First-principles data

| Compound | Space group | Functional | Result |
|---|---|---|---|
| Sc2GeAt2 | R-3m, #166 | r2SCAN+rVV10 | electron mass (in the ab plane) 0.33 m_e; electron mass (along c) 5.6 m_e |
| Ga2SrBa2Si2 | Immm, #71 | r2SCAN | colour CIELAB (L*) 70; colour CIELAB (a*) 4; colour CIELAB (b*) -5; colour CIELAB (C*) 6 |
| GaFe14Ti | Cmmm, #65 | r2SCAN | nearest neighbours (Fe–Fe) 2.44 Å; nearest neighbours (Fe–Ga) 2.50 Å; nearest neighbours (Ti–Fe) 2.50 Å |
| Ga2MgLa8 | Immm, #71 | r2SCAN | plasma frequency 2.38 eV; rms Fermi velocity 2.31 ×10⁵ m/s; resistivity times mean free path 22.1 ×10⁻¹⁶ Ω m²; lowest plasma frequency 2.26 eV; highest plasma frequency 2.44 eV; resistivity times mean free path along best axis 20.4 ×10⁻¹⁶ Ω m² |
| Ta3MoGa2C2 | P3m1 | r2SCAN | field gradient Vzz (Mo) -0.32 ×10²¹ V/m²; field gradient's asymmetry (Mo) 0.00; quadrupole coupling size (Mo) 0.168 MHz; highest NQR line (Mo) 0.050 MHz |
| ScPbCsI6 | P312, #149 | r2SCAN+rVV10 | mean Bader charge (Cs) 0.84 e; mean Bader charge (Pb) 1.02 e; mean Bader charge (Sc) 1.82 e; mean Bader charge (I) -0.61 e |
| Sc6Ni16Ge7 | Fm-3m | r2SCAN | magnetisation 0.028 T; spin polarisation at Fermi level 1 % |
| Pt5Nb | Cmmm, #65 | r2SCAN | volume 16 Å³/atom |
| calcium zirconium borate | R-3, #148 | r2SCAN + spin-orbit coupling | valence spin splitting 0.00 meV; valence spin splitting coefficient α 0.00 eV Å; conduction spin splitting 0.00 meV; conduction spin splitting coefficient α 0.00 eV Å |
| C8H6ClF3N2O4 | P-1 | r2SCAN+rVV10 shifted to the HSE06 gap | refractive index at 589 nm (nearly perpendicular to the bc plane) 1.51; refractive index at 589 nm (at 53° from b) 1.77; refractive index at 589 nm (at 25° from c) 1.90 |
| In4PdZr3 | P4/mmm, #123 | r2SCAN | interband ε2 (0.5 eV) 54; interband ε2 (0.75 eV) 41; interband ε2 (1 eV) 30; interband ε2 (1.25 eV) 21; interband ε2 (1.5 eV) 18; interband ε2 (2 eV) 16 |
| GdTcSi | P4/nmm | r2SCAN | volume 20 Å³/atom |
| RuIn2BiO8 | Cmmm, #65 | r2SCAN | electron mass (along b) 4.3 m_e; electron mass (along a) 4.7 m_e; electron mass (along c) 49 m_e |
| Zn2TiY | P4/mmm, #123 | r2SCAN | permittivity at 633 nm (ε1) 1.6; permittivity at 633 nm (ε2) 19 |
| CuPtTi2 | P2_1/m, #11 | r2SCAN | electrons per atom (filled shells, Ti 3d) 2.9; band centre from the Fermi level (filled shells, Ti 3d) -1.93 eV; electrons per atom (filled shells, Pt 5d) 8.9; band centre from the Fermi level (filled shells, Pt 5d) -4.28 eV; electrons per atom (filled shells, Cu 3d) 9.6; band centre from the Fermi level (filled shells, Cu 3d) -3.45 eV |
| AuPd8Se2 | Cm, #8 | r2SCAN | bulk modulus 147 GPa |
| NiZrB4 | Cmmm, #65 | r2SCAN | plasma frequency 3.46 eV; rms Fermi velocity 3.71 ×10⁵ m/s; resistivity times mean free path 16.7 ×10⁻¹⁶ Ω m²; lowest plasma frequency 2.83 eV; highest plasma frequency 4.17 eV; resistivity times mean free path along best axis 12.2 ×10⁻¹⁶ Ω m² |
| Ca4Pt2Zn3 | C2/m | r2SCAN | states at Fermi level with spin-orbit coupling 0.47 per eV per atom; cohesive energy with spin-orbit coupling 3.16 eV/atom |
| Nb4Ca5O15 | P-3m1, #164 | r2SCAN | electron mass (in the ab plane) 1.1 m_e; electron mass (along c) 6.3 m_e |
| thallium copper carbonate | P2_1/c, #14 | r2SCAN | sizes of spin moments (with spin-orbit coupling, Cu) 0.66 μB |
| VAlGaF6 | P312, #149 | r2SCAN+U | magnetic moment 0.3 μB/atom |
| Sr2ZnWO6 | Fm-3m | r2SCAN | elastic constant (C11) 235 GPa; elastic constant (C12) 113 GPa; elastic constant (C44) 83.1 GPa |
| Y8Ge5As | I-4, #82 | r2SCAN | elastic constant (C11) 146 GPa; elastic constant (C12) 39.0 GPa; elastic constant (C13) 34.4 GPa; elastic constant (C33) 145 GPa; elastic constant (C44) 35.4 GPa; elastic constant (C66) 36.9 GPa |
| HgK2Cs2As2 | R-3m, #166 | r2SCAN + spin-orbit coupling | valence spin splitting 0.00 meV; valence spin splitting coefficient α 0.00 eV Å; conduction spin splitting 0.00 meV; conduction spin splitting coefficient α 0.00 eV Å |
| Cr4NbTi | F-43m, #216 | r2SCAN | permittivity at 633 nm (ε1) -0.56; permittivity at 633 nm (ε2) 54 |
| GaRuY2 | P4/mmm, #123 | r2SCAN | field gradient Vzz (Y) -0.01 ×10²¹ V/m²; field gradient Vzz (Ru) 4.24 ×10²¹ V/m²; field gradient's asymmetry (Ru) 0.00; quadrupole coupling size (Ru) 47.2 MHz; highest NQR line (Ru) 14.2 MHz; field gradient Vzz (Ga) -0.63 ×10²¹ V/m² |
| SnSc7S5 | Cmcm, #63 | r2SCAN | states at Fermi level with spin-orbit coupling 0.74 per eV per atom |
| AmKSe2 | R-3m, #166 | r2SCAN+rVV10 | electrons per atom (filled shells, K 3p) 6.0; band centre from the Fermi level (filled shells, K 3p) -13.83 eV; electrons per atom (filled shells, Am 6d) 1.9; electrons per atom (filled shells, Am 5f) 6.4; band centre from the Fermi level (filled shells, Am 5f) -0.82 eV; electrons per atom (filled shells, Se 4p) 4.7 |
| AlYLa2O | P4/mmm, #123 | r2SCAN | permittivity at 633 nm (ε1) -9.1; permittivity at 633 nm (ε2) 20 |
| Ca2Ru5Ga9 | I4/mmm | r2SCAN | plasma frequency 2.16 eV; rms Fermi velocity 3.41 ×10⁵ m/s; resistivity times mean free path 37.3 ×10⁻¹⁶ Ω m²; lowest plasma frequency 2.00 eV; highest plasma frequency 2.24 eV; resistivity times mean free path along best axis 34.7 ×10⁻¹⁶ Ω m² |
| Ir2Mg5Y | Immm, #71 | r2SCAN | unscreened plasma energy of free electrons 4.40 eV; least unscreened plasma energy over polarisations 4.08 eV; lowest plasmon 12.10 eV; plasmonic quality −ε1/ε2 at 633 nm 0.45; sunlight absorbed by an opaque piece 35 %; daylight through a 10 nm film 27 % |
| ZnGdKS3 | Cmcm, #63 | r2SCAN+rVV10 | electron mass (along a) 0.97 m_e; electron mass (along c) 2.0 m_e; electron mass (along b) 2.2 m_e |